DFT (r2SCAN) gives orthorhombic Ho₃GaS₆ in Cmc2₁, #36 a Ho-projected mean phonon frequency of 105 1/cm, a Ga-projected mean phonon frequency of 184 1/cm and a S-projected mean phonon frequency of 246 1/cm. r²SCAN+U predicts that monoclinic AgNiF₆ in P2₁/c, #14 has an Ag-projected mean phonon frequency of 197 1/cm, a Ni-projected mean phonon frequency of 312 1/cm and a F-projected mean phonon frequency of 291 1/cm. r²SCAN+rVV10 gives orthorhombic Y₂Te₂S in Ibam, #72 an Y-projected mean phonon frequency of 131 1/cm, a Te-projected mean phonon frequency of 98 1/cm and a S-projected mean phonon frequency of 235 1/cm. DFT (r2SCAN) gives orthorhombic vanadium(II) sulfide (VS) in Cmcm, #63 a V-projected mean phonon frequency of 202 1/cm and a S-projected mean phonon frequency of 285 1/cm. r²SCAN+U gives AgFe(CO3)2 in R-3 an Ag-projected mean phonon frequency of 85 1/cm, a Fe-projected mean phonon frequency of 236 1/cm, a C-projected mean phonon frequency of 992 1/cm and an O-projected mean phonon frequency of 517 1/cm. DFT (r2SCAN) gives orthorhombic yttrium orthoscandate (YScO₃) in Ibca, #73 an Y-projected mean phonon frequency of 208 1/cm, a Sc-projected mean phonon frequency of 270 1/cm and an O-projected mean phonon frequency of 414 1/cm. DFT (r2SCAN) gives Ti6CN in P-31c a Ti-projected mean phonon frequency of 229 1/cm, a C-projected mean phonon frequency of 549 1/cm and a N-projected mean phonon frequency of 517 1/cm. r²SCAN+rVV10 predicts that 3R-niobium(IV) selenide in R3m, #160 has a Nb-projected mean phonon frequency of 197 1/cm and a Se-projected mean phonon frequency of 167 1/cm. DFT (r2SCAN) gives trigonal AgScS₂ in P3̄m1, #164 an Ag-projected mean phonon frequency of 55 1/cm, a Sc-projected mean phonon frequency of 205 1/cm and a S-projected mean phonon frequency of 230 1/cm. r²SCAN+rVV10 gives CuC10N4H4S4Cl2 in P-1 a Cu-projected mean phonon frequency of 163 1/cm, a C-projected mean phonon frequency of 835 1/cm, a N-projected mean phonon frequency of 703 1/cm, a H-projected mean phonon frequency of 1676 1/cm, a S-projected mean phonon frequency of 319 1/cm and a Cl-projected mean phonon frequency of 160 1/cm. DFT (r2SCAN) gives monoclinic Mg₂BN₂Br in C2/c, #15 a Mg-projected mean phonon frequency of 275 1/cm, a B-projected mean phonon frequency of 778 1/cm, a N-projected mean phonon frequency of 592 1/cm and a Br-projected mean phonon frequency of 100 1/cm. r²SCAN+U gives Y2FeRuO7 in Imma a centroid of the phonon DOS of 346 1/cm, a Debye temperature θD from the average phonon frequency of 663 K, a maximum phonon gap width Δω_max of 0 1/cm, a ZPE of 64.3 meV/atom and a mass-specific isochoric heat capacity at 298 K of 0.478 kJ/(kg K). DFT (r2SCAN) gives fluorcaphite (SrCa₄(PO₄)₃F) a Sr-projected mean phonon frequency of 152 1/cm, a Ca-projected mean phonon frequency of 210 1/cm, a P-projected mean phonon frequency of 648 1/cm, an O-projected mean phonon frequency of 495 1/cm and a F-projected mean phonon frequency of 235 1/cm. r²SCAN+U predicts that tetragonal ZnCoGeO₄ in P4₁22, #91 has a Zn-projected mean phonon frequency of 187 1/cm, a Co-projected mean phonon frequency of 224 1/cm, a Ge-projected mean phonon frequency of 280 1/cm and an O-projected mean phonon frequency of 482 1/cm. DFT (r2SCAN) predicts that cubic MgTiIrAl in F4̄3m, #216 has a Mg-projected mean phonon frequency of 293 1/cm, a Ti-projected mean phonon frequency of 258 1/cm, an Ir-projected mean phonon frequency of 116 1/cm and an Al-projected mean phonon frequency of 293 1/cm. r²SCAN+U+rVV10 gives rhombohedral Rb₄MnBr₆ in R3̄c, #167 a Rb-projected mean phonon frequency of 73 1/cm, a Mn-projected mean phonon frequency of 134 1/cm and a Br-projected mean phonon frequency of 88 1/cm. r²SCAN+U predicts that La4Ni3O8 in I4/mmm has a La-projected mean phonon frequency of 134 1/cm, a Ni-projected mean phonon frequency of 202 1/cm and an O-projected mean phonon frequency of 354 1/cm. DFT (r2SCAN) gives triclinic Lu₄Hf₃O₁₂ in P1̄, #2 a Lu-projected mean phonon frequency of 139 1/cm, a Hf-projected mean phonon frequency of 163 1/cm and an O-projected mean phonon frequency of 444 1/cm. r²SCAN+U gives LaMnO4 in I41/amd a La-projected mean phonon frequency of 135 1/cm, a Mn-projected mean phonon frequency of 372 1/cm and an O-projected mean phonon frequency of 403 1/cm. r²SCAN+U predicts that monoclinic CuFeAsO₆ in C2/c, #15 has a Cu-projected mean phonon frequency of 178 1/cm, a Fe-projected mean phonon frequency of 352 1/cm, an As-projected mean phonon frequency of 291 1/cm and an O-projected mean phonon frequency of 482 1/cm. r²SCAN+rVV10 predicts that orthorhombic Ba₅Se₄S in Immm, #71 has a Ba-projected mean phonon frequency of 87 1/cm, a Se-projected mean phonon frequency of 111 1/cm and a S-projected mean phonon frequency of 165 1/cm. r²SCAN+rVV10 gives rhombohedral Bi₂Se₂S in R3m, #160 a Bi-projected mean phonon frequency of 74 1/cm, a Se-projected mean phonon frequency of 124 1/cm and a S-projected mean phonon frequency of 193 1/cm. DFT (r2SCAN) gives Cs2AlP3O10 in P21/c a Cs-projected mean phonon frequency of 59 1/cm, an Al-projected mean phonon frequency of 406 1/cm, a P-projected mean phonon frequency of 647 1/cm and an O-projected mean phonon frequency of 528 1/cm. DFT (r2SCAN) gives tetragonal Nb₅Pd₄P₄ in I4/m, #87 a Nb-projected mean phonon frequency of 169 1/cm, a Pd-projected mean phonon frequency of 145 1/cm and a P-projected mean phonon frequency of 318 1/cm.